DFT results

Sr2ZrNbO6 (space group Fm-3m, no. 225)
functional: LAK
remark: doubtful: it includes the strain energy of another functional's geometry
ΔH_mix relative to SrNbO3 (Pm-3m) and SrZrO3 (Pm-3m): 20.50 meV/atom

Sr3P4 (space group Fdd2, no. 43)
functional: PET-OMat-S (machine-learned potential)
formation energy per atom: -0.97 eV per atom

rhombohedral bismuth ferrite, neutral Fe on the Bi site (Fe(Bi)), 30-atom supercell
functional: PBE+rVV10L+U
net μ_spin per cell: 5 μB
largest on-site spin moment: 4.299 μB

AlGaP2 (space group P-4m2, no. 115)
functional: r2SCAN
highest Gamma-point phonon wavenumber of the calculated cell: 437.7 1/cm

ZrSnS4 (space group P2/m, no. 10), isolated sheet, 1L nanosheet
functional: r2SCANh
electron affinity (EA): 6.11 eV

zirconium titanate (ZrTiO4) (space group I-4m2, no. 119), In atom occupying a Ti lattice site (In(Ti)), substitution level 1/5
functional: PBE
net μ_spin per cell: 0.999 μB
largest on-site spin moment: 0.164 μB

(11-20)-oriented VCoNiSi3 surface (space group R3m, no. 160), 7.6-Å-thick slab
functional: PBEsol
work function: 4.71 eV

anti-CdCl2-type Cs2O (space group R-3m), (11-20) surface, 4.1 Å film
functional: LDA
ionization potential (IP): 2.38 eV

(001)-oriented beta-NbNO surface, 5.1-Å-thick slab
functional: LDA
ionization potential (IP): 6.60 eV

(001)-oriented face-centered cubic palladium surface, 21.3-Å-thick slab
functional: PET-OMAD-S (machine-learned potential)
specific surface energy: 1.77 J/m^2
expt.: Pd (fcc, Fm-3m): mean surface energy = 2.1 J/m²

Ge7Si3 (space group R3m, no. 160), neutral vacant Si site (Va(Si)) (site 3 of 3), germanium-rich, 30 atoms/cell
functional: PET-OMat-S (machine-learned potential)
formation enthalpy: 2.55 eV

TaNbCo4 (space group F-43m, no. 216), Hf atom occupying a Ta lattice site (Hf(Ta)), substitution level 1/4
functional: LDA
DOS within ~0.4 eV of EF: 1.443 states/eV per atom

nickel diarsenide (NiAs2) (space group C2/c, no. 15), (001) face, 7.9-Å-thick slab
functional: PBEsol
computed bandgap: 0.00 eV
expt.: bulk NiAs2 (β, rammelsbergite, marcasite type, Pnnm): band gap = 0.05 eV (ceramic, approximate thermal gap from 400-500 K data, sintered sample, resistivity versus temperature)

smithsonite (zinc carbonate), neutral vacant Zn site (Va(Zn)), 40-atom supercell
functional: PBEsol
remark: doubtful: the moment doesn't fit the electron count, so bands are partly filled on this k-mesh
computed largest spacing between adjacent energy levels near the Fermi level: 3.831 eV
computed gap between the highest occupied and lowest unoccupied levels: 0.000 eV

In4PAs3 (space group R3m), neutral In vacancy (site 4 of 4), 32-atom cell, from the pure elements
functional: AM05
remark: doubtful: it includes the strain energy of another functional's geometry
formation enthalpy: 3.29 eV

Ga3AlN3P (space group P3m1), neutral Al vacancy, 32-atom cell, from the pure elements
functional: PBE
remark: doubtful: it includes the strain energy of another functional's geometry
formation enthalpy: 0.94 eV

sodium iron arsenide (NaFeAs) (space group P4/nmm, no. 129)
functional: r2SCAN+rVV10
remark: doubtful
DOS within ~0.2 eV of EF: 0.479 states/eV per atom

W3MoSe4Te4 (space group P3m1, no. 156), neutral vacant Se site (Va(Se)) (site 4 of 4), supercell size: 36 atoms, reference: pure elements
functional: PET-OMAD-S (machine-learned potential)
remark: doubtful: it includes the strain energy of another functional's geometry
formation enthalpy: 3.55 eV

Cs3KNa4Se4 (space group P-43m, no. 215)
functional: r2SCAN
electron effective mass m*: 0.32 m₀

GaB3As4 (space group P-43m)
functional: mBJ
electron effective mass m*: 0.28 m₀

BaIrAgIn2 (space group I4mm, no. 107), Pd atom occupying an Ag lattice site (Pd(Ag)), substitution level 1/5
functional: TPSS
DOS within ~0.4 eV of EF: 0.595 states/eV per atom

KCrAs2S7 (space group C2, no. 5)
functional: HSE06
computed largest spacing between adjacent energy levels near the Fermi level: 2.216 eV
computed gap between the highest occupied and lowest unoccupied levels: 2.216 eV
largest on-site spin moment: 2.940 μB

(100)-oriented Sr2ZrTiO6 surface (space group I4/m, no. 87), 5.7-Å-thick slab
functional: PBE
specific surface energy: 0.82 J/m^2

CoCu2 (space group Fm-3m)
functional: MEAM (force field)
lowest optical phonon frequency at Γ (imaginary shown as negative): 226.0 1/cm